Calculated properties

amorphous In-Zn-O with In:Zn = 1:2, O atom (bonded to 2 In and 1 Zn; 2.59 Å from the defect) at an O vacancy holding one H (charge -1; as H on metal; the missing O was bonded to 3 In and 1 Zn; nearest metals In at 2.2 Å, In at 2.2 Å, Zn at 2.3 Å, In at 2.3 Å and In at 3.1 Å) by HSE06 on r2SCAN geometries (remark: such values missed their lab check; a learned potential made the glass; it may ionize in a larger cell; metals trap two of the electrons, and in HSE06 such forms are almost never as stable as charge +1) -> quadrupole coupling C_Q of ¹⁷O 5.05 MHz
amorphous Ga-Zn-O with Ga:Zn = 5:1, Ga atom (bonded to 5 O at 1.87 to 2.05 Å), melt-quench model no. 3, without defects by r2SCAN meta-GGA (remark: such values missed their lab check; a learned potential made the glass) -> quadrupole coupling C_Q of ⁷¹Ga 22.5 MHz, field-gradient asymmetry η 0.82
the gas-phase oxidative addition Mo(EtCp)2 + H2O → MoH(EtCp)2(OH) by transition-state theory with Eckart tunneling on r2SCAN-D4//ωB97X-D3(BJ) (remark: the same calculation in ωB97M-V missed its lab check on rates; needs a change of spin, so may be far slower; another path, which needs no crossing of spins, may set the rate; may be far slower at low pressure) -> log10 of the rate constant in cm³ molecule⁻¹ s⁻¹ (100 °C, singlet path, high-pressure limit) -19.1, log10 of the rate constant in cm³ molecule⁻¹ s⁻¹ (200 °C, singlet path, high-pressure limit) -18.2, log10 of the rate constant in cm³ molecule⁻¹ s⁻¹ (300 °C, singlet path, high-pressure limit) -17.6, log10 of the rate constant in cm³ molecule⁻¹ s⁻¹ (400 °C, singlet path, high-pressure limit) -17.1
Sc(acac)3 adsorbed on Al/Sc-terminated Al3Sc(111) precovered with 15.3 Al per nm², 2.03 nm² cell, acac: acetylacetonate by optB88-vdW//rev-vdW-DF2 (remark: the same calculation in rev-vdW-DF2 missed its lab check on clean surfaces; the surface itself rearranges; an adsorbed state may be short-lived) -> adsorption energy (negative if bound) -2.47 eV
diffusion of the interstitial F in bulk tetragonal WSi2 by RPBE (remark: the same calculation in r2SCAN missed its lab check) -> migration barrier 0.27 eV
H_i in a-In-Sn-O (In:Sn = 5:1), Fermi level at the conduction band edge, relative to ½H₂ by r2SCAN meta-GGA (remark: a learned potential made the glass; not checked against measurements) -> standard deviation over samples of the formation energy at the most stable site (charge +1) 0.11 eV, standard deviation over samples of the formation energy at the most stable site (charge -1, counting only the hydride at -1) 0.34 eV
amorphous In-Zn-O with In:Zn = 1:5, O atom (neighbours Zn at 2.00 Å (which has 4 O), Zn at 2.00 Å (3 O), Zn at 2.14 Å (4 O), In at 2.22 Å (6 O); 3.25 Å from the defect) at an O vacancy (charge 0; the missing O was bonded to 4 Zn; nearest metals Zn at 1.6 Å, Zn at 1.8 Å, Zn at 1.8 Å, Zn at 2.2 Å and Zn at 2.7 Å), broadened by 1 eV, energy scale aligned to the experimental peak of ZnO by r2SCAN with half a core hole (remark: such values missed their lab check; a learned potential made the glass; it may ionize in a larger cell) -> onset of the O K-edge absorption (where the cross-section reaches 0.25 Mb) 531.10 eV, centroid of the O K-edge absorption (over 528 to 548 eV) 538.48 eV, peak energy of the O K-edge absorption (1st of 3 peaks) 534.0 eV, peak energy of the O K-edge absorption (2nd of 3 peaks) 537.0 eV, peak energy of the O K-edge absorption (3rd of 3 peaks) 543.4 eV
a-In–Ga–Zn–O with cation ratio In:Ga:Zn = 2:3:1, O atom (bonded to 2 In and 2 Ga; 3.12 Å from the defect) at an O vacancy holding one H (charge +1; as H on metal; the missing O was bonded to 2 Ga and 1 Zn; nearest metals Ga at 1.7 Å, Ga at 1.7 Å, Zn at 2.6 Å, Ga at 3.5 Å and Zn at 3.5 Å) by HSE06 on r2SCAN geometries (remark: such values missed their lab check; a learned potential made the glass; includes a lasting rearrangement of the glass) -> quadrupole coupling C_Q of ¹⁷O 3.25 MHz
hexagonal La2O3 (P-3m1), Ge on La's site next to Y on La's site, charge 0, spin 1/2, about Cs symmetry by PBEsol on HSE06 geometries (remark: this charge is never the stable one) -> net spin on all the Ge atoms 0.39 electrons, net spin on all the La atoms 0.08 electrons, net spin on all the O atoms 0.52 electrons, net spin on all the Y atoms 0.01 electrons
(Be, Hf)-codoped AlN in the rocksalt structure (8.33% and 8.33% of cation sites, respectively), 0 GPa, Al₄₀Be₄Hf₄N₄₈ quasirandom supercell, single configuration by DFT-LDA (remark: the same calculation in r2SCAN+rVV10 missed its lab check) -> energy relative to the wurtzite phase 165.7 meV per formula unit
InGaZnO4 (P2/m), Li on Zn's site next to Li on Zn's site, with its cations ordered, net spin 1 μB at charge +1 and 0 μB at charge 0 by DD-r2SCAN (remark: such values missed their lab check) -> vertical emission energy if radiative (electron capture at charge +1) 1.60 eV, vertical photoionization energy (hole release from charge +1) 2.48 eV
reaction Ir(MeCp)(chd)* → Ir(chd)* + (MeCp)* on Ir(100), chd: 1,3-cyclohexadiene by harmonic transition-state theory on optB88-vdW//rev-vdW-DF2 (remark: the same calculation in rev-vdW-DF2 missed its lab check on barriers) -> log10 of the backward rate constant in s⁻¹ (300 °C, per site at unit coverages) -3.4, log10 of the reaction probability per collision from the gas (300 °C) 0.0
aminated monoclinic HfO₂(001) with 3.8 × 10¹⁴ cm⁻² bridging NH₂ and 3.8 × 10¹⁴ cm⁻² bridging OH, intact adsorbed acetylacetone (enol), areal coverage of 0.95 per square nanometer by r2SCAN on r2SCAN+rVV10 geometries (remark: the surface is metastable, as it has a lower form; at best metastable, as a reacted form is lower) -> shift of the vacuum level by the adsorbate (relative to the adsorbate-free surface) -0.95 eV
α-cristobalite SiO₂(101) surface with 4.9 single silanol groups per nm², band of the Si-O stretch of OH bonded to Si (mixed with the bend of OH bonded to Si; motion of the slab's own bonds; the lower in wavenumber of 2 such; one mode per cell) at the reacting site after the step O-H* + Hf(MeCp)2Me(OMe) → O-Hf(MeCp)Me(OMe)* + MeCpH, cell covering 1.6 square nanometres by GGA-PBEsol (remark: the product may have lower forms) -> mean length of the stretching bonds 1.635 Å
alpha-Al₂O₃ (R-3c), lanthanum substituting for aluminum neighboring silicon substituting for aluminum, charge -1, C1 symmetry, atom: the defect's Si, with 3 O as neighbours by r2SCAN meta-GGA -> on-site force constant (stiffest axis, with all other atoms held) 37.0 eV/Å², on-site force constant (middle axis, with all other atoms held) 32.8 eV/Å², on-site force constant (softest axis, with all other atoms held) 27.0 eV/Å²
O vacancy near the interfaces of Hf₀.₅Zr₀.₅O₂ over SiO₂ on Si(001), 1.7 Å from interface 2 (first SiO₂/Hf₀.₅Zr₀.₅O₂ interface), on the a-Hf₀.₅Zr₀.₅O₂ side, 3 Hf in the site's coordination shell by r2SCAN meta-GGA (remark: one site in one model; not converged with the cell's size; a lower structure may be missing; the same calculation in HSE06 missed its lab check) -> effective correlation energy U (charge +1) -0.02 eV
Hf₀.₅Zr₀.₅O₂ in the monoclinic P21/c structure, Sr content 3.12% of cation sites, oxygen-vacancy content 1.56% compensating and 1.56% uncompensated, per oxygen site, 0 GPa, Zr₁₆Hf₁₅SrO₆₂ quasirandom supercell, single configuration by DFT-LDA (remark: not checked against measurements) -> shortest edge of the pseudocubic cell 5.069 Å, middle edge of the pseudocubic cell 5.173 Å, longest edge of the pseudocubic cell 5.225 Å
Si2N2O, recoiling Si atom, sinoite structure, axes c < b < a, bonded to 3 N and 1 O, 200-atom cell at 0 K, kicked about 3° off [010], 31° from pointing at a bonded neighbour, on a line that passes 0.9 Å from the N atom 1.5 Å ahead, one trajectory after a recoil of 51.4 eV by r2SCAN meta-GGA (remark: not checked against measurements) -> energy stored in the relaxed damage 14.33 eV
one Zr adatom at the A step of Al(111), the step with a square microfacet by transition-state theory on r2SCAN+rVV10 (remark: this method missed its lab check on barriers; the adatom is metastable, as it's lower once it enters or rearranges the surface; only a scale, as the barrier is under 3 kT) -> rate per path of hopping on the terrace (400 °C) 1.7e+11 s⁻¹
diamond cubic Si, substitutional boron neighboring a silicon self-interstitial, total magnetization (μB): 0 for q = +1, 1 for q = 0 by HSE06 hybrid DFT (remark: one charge is never the lowest (negative U)) -> transition level above valence band (+1/0) 0.98 eV, transition level below conduction band (+1/0) 0.16 eV
interstitial O near the SiO₂/Si₀.₅Ge₀.₅(001) interface, with Si₀.₅Ge₀.₅ strained to match Si, 0.3 Å from interface 1 in a-SiO₂, bonded to 2 Si for q = 0 and to 2 Si for q = -2 by TASK (remark: one site in one model; shallow levels aren't counted) -> stable charge across the gap of Si0.5Ge0.5 0.00 e
hexagonal Ru (P6₃/mmc), substitutional antimony by r2SCAN meta-GGA -> Bader charge of Sb 0.45 e, magnetic moment of Sb 0 μB, shortest Sb-Ru distance 2.71 Å
Sb2 Te3, Te recoil, tetradymite, CN = 6 (Sb), 140-atom cell, T = 0 K, r2SCAN+rVV10 cell parameters, knock-on direction ≈3° off [10-10] and 36° off the line to a bonded neighbour, straight path missing the Sb atom 2.6 Å ahead by 1.9 Å by r2SCAN molecular dynamics (remark: not checked against measurements; from the kinematics of one head-on collision with a free atom) -> minimum Xe ion energy to give the threshold recoil (for any lasting damage) 10.4 eV, minimum electron energy to give the threshold recoil (for any lasting damage) 427 keV
the reaction cyclo[CH(SiI2)CHCHCHCH]* → (Cp)* + SiI2* on Co/Si-terminated CoSi2(110) by rev-vdW-DF2 (remark: not checked against measurements; an adsorbate has partly split) -> reaction energy (each species adsorbed separately) 0.05 eV
hexagonal Ti (P6₃/mmc), interstitial ruthenium (Ruᵢ) diffusion by optB86b-vdW on r2SCAN geometries (remark: not checked against measurements) -> solution energy at the highest saddle (against bulk Ru) 1.15 eV
cubic Al1 Sb1 (F-43m), Al-site Au in the core of the 90° Al-core Shockley partial, Burgers vector 1/6⟨112⟩, line along ⟨110⟩, glide plane (111), core structure: glide set, with the double-period reconstruction, one defect per 17.5 Å of line by HSE06 on r2SCAN geometries (remark: the same calculation in r2SCAN missed its lab check in Si) -> binding energy to the dislocation (positive if they attract, Fermi level at mid-gap, charge 0 at the core and -2 in the bulk) 1.07 eV, binding energy to the dislocation (positive if they attract, charge 0) 1.72 eV, binding energy to the dislocation (positive if they attract, charge -2) -0.15 eV
hexagonal GaN, iron substituting for gallium neighboring tin substituting for gallium, charge 0, spin 2, about Cs symmetry, nucleus: Ga with 4 N at 1.91 to 1.96 Å, 3.13 Å from the atom with the most spin, mean of 2 alike by DD-PBE0 on HSE06 geometries -> quadrupole coupling eQVzz/h of ⁶⁹Ga -10.0 MHz, net spin on the atom (in its Voronoi cell) 0.009 electrons
bare AlN(10-10), surface Al atom (bonded to 3 N, and to C of the adsorbate; 0.2 Å above the adsorbate-free surface's top heavy atom) beside reacted hexafluorobutadiene (split into 3 × F (on Al) and C4F3 (on Al and N)), coverage 1.08 per nm² by PBEsol ΔSCF on r2SCAN+rVV10 geometries (remark: its lab check passed, but had no case like this; its calibration, in a metal, may not carry over; other products may be lower) -> core-level Al 2p3/2 binding energy (from the vacuum level of the adsorbate-free surface, calibrated to one measured line) 77.86 eV
amorphous In-Ga-Zn oxide (In:Ga:Zn = 1:4:1), Zn atom (bonded to 4 O; 2.30 Å from the defect) at an O vacancy (charge +2; the missing O was bonded to 1 In, 1 Ga and 1 Zn; nearest metals Ga at 2.0 Å, Zn at 2.3 Å, In at 2.8 Å, Ga at 3.1 Å and Zn at 3.1 Å) by HSE06 on r2SCAN geometries (remark: such values missed their lab check; a learned potential made the glass; includes a lasting rearrangement of the glass) -> quadrupole coupling C_Q of ⁶⁷Zn 38.1 MHz
homogeneous gas reaction in which WH₃Cl₂ and AlH₃ swap ligands to yield WH₄Cl and AlH₂Cl by ωB97M-V//ωB97X-D3(BJ) (remark: not checked against measurements; one step's saddle wasn't found in DFT; part of the path wasn't followed, so the barrier may be higher; strong spin-orbit coupling is left out) -> transition-state enthalpy at 298 K (relative to the separated reactants, doublet path, step 1 of 2) -137.5 kJ/mol
the transition state of the gas-phase ligand exchange CoCl2 + SiH2Cl2 → CoHCl + SiHCl3, quartet path by ωB97X-D3(BJ) -> net spin population on the first reactant's atoms 2.86
amorphous In-Zn-O with In:Zn = 1:1, O atom (bonded to 4 In at 2.11 to 2.27 Å), melt-quench model no. 7, without defects by r2SCAN meta-GGA (remark: such values missed their lab check; a learned potential made the glass; the sign means little, as η is near 1) -> quadrupole coupling C_Q of ¹⁷O 1.52 MHz, field-gradient asymmetry η 0.98